First-principles data

compound	symmetry	theory	remark	result	measured
Rb3U4O12	R-3m	hybrid DFT (HSE06)	-	magnitude of the largest U magnetic moment within atomic spheres 0.91 μB	-
Sr2UN3	Fddd, #70	DFT (r2SCAN)	-	size of the spin moment per uranium atom with spin-orbit interaction included 0.87 μB	-
Ba2MnGaTe5	Cmc21, #36	r2SCAN+rVV10	-	shear elastic modulus 14.0 GPa; Young's modulus 36.2 GPa; ν 0.29; ρ 5.63 g/cm3; bulk modulus of elasticity 28.1 GPa; universal anisotropy index A^U 0.90	-
AgGaSnS4	I-4, #82	r2SCAN+rVV10	-	single-crystal elastic constant C11 52.1 GPa; single-crystal elastic constant C12 23.1 GPa; single-crystal elastic constant C13 35.5 GPa; single-crystal elastic constant C33 53.9 GPa; single-crystal elastic constant C44 25.6 GPa; single-crystal elastic constant C66 20.8 GPa	-
CsK2ZnH5	I4/mcm, #140	r2SCAN shifted to the HSE06 gap	-	long-wavelength index of refraction 1.70; clamped-ion dielectric permittivity ε(∞) 2.90; n(589 nm) 1.75; double refraction at long wavelengths 0.027; double refraction for 589 nm light 0.029; constringence 23	-
Y4SnSb2Se	P2/m, #10	r2SCAN+rVV10	-	NN Y–Se separation 3.01 angstrom; NN Y–Sn separation 3.02 angstrom; NN Y–Sb separation 3.06 angstrom	-
SrSO4	I41/a, #88	r2SCAN shifted to the HSE06 gap	-	long-wavelength index of refraction 1.66; clamped-ion dielectric permittivity ε(∞) 2.74; n(589 nm) 1.67; double refraction at long wavelengths 0.010; double refraction for 589 nm light 0.010; constringence 83	SrSO4 (celestine, Pnma): refractive index 1.622; SrSO4 (celestite, Pnma): size of the birefringence 0.009 (single crystal, at 589 nm)
NiTeO4	P2/m, #10	r2SCAN+U+rVV10	-	electron effective mass m_e* along the b direction 0.39 m_0; effective mass m_n* for electrons 16° away from [10−1] 0.52 m_0; effective mass m_n* for electrons 9° away from [101] 0.63 m_0	-
Cs4Au2HBr	P2/m, #10	r2SCAN+rVV10	-	NN Cs–H separation 3.34 angstrom; NN Cs–Au separation 3.50 angstrom; NN Cs–Br separation 3.52 angstrom	-
CuAsS	R-3m, #166	r2SCAN+rVV10	-	Cu 3d electron count per atom (filled states) 9.5; occupied Cu 3d band centre relative to E_F -2.83 eV; As 4s electron count per atom (filled states) 1.8; occupied As 4s band centre relative to E_F -10.41 eV; As 4p electron count per atom (filled states) 3.1; S 3p electron count per atom (filled states) 4.8	-
C12H9MnO3S	P21/m, #11	r2SCAN+rVV10 shifted to the HSE06 gap	-	calculated offset of the absorption onset above the band gap 0.29 eV; direct absorption edge (α = 10 μm⁻¹) 3.01 eV; absorption coefficient at 589 nm from direct transitions 0.00 per μm; photovoltaic efficiency limit of a 0.5 μm film from direct optical transitions 3.5 %	-
TiNiAs	Pnma	DFT (r2SCAN)	metallic, and in good metals electrons carry most of the heat	electronic part of the thermal conductivity at 300 K derived from the electrical resistivity via the W–F law 7.4 W/m-K; B/G ratio 2.46; longitudinal sound velocity v_L 6.09 km s⁻¹; shear wave velocity 3.13 km s⁻¹; v_m 3.50 km s⁻¹; T_D 437 K; amorphous limit of the lattice thermal conductivity 1.2 W/m-K	-